First-principles data

formula	space group	theory	remark	enthalpy of formation [eV atom⁻¹]
cubic spinel AgIn5S8	F-43m	LDA	doubtful: it includes the strain energy of another functional's geometry	-0.63